DFT results

GeSb2Te4 (GST124), two-dimensional crystal
functional: PBE0@PBE
calculated largest gap near EF: 1.212 eV
calculated highest occupied to lowest unoccupied eigenvalue gap: 1.212 eV

In2GaSe3 (Cm), sheet, 1 layer
functional: PBE+D3
calculated Eg (direct): 1.734 eV

MgTa2O6 (P42/mnm)
functional: MACE-MPA-0 (machine-learned potential)
formation energy: -3.0 eV atom⁻¹

ScZnInO4 (R3m), neutral Sc vacancy, supercell size: 28 atoms, reference: pure elements
functional: PBE
remark: doubtful: it includes the strain energy of another functional's geometry
formation energy E_f: 12.0 eV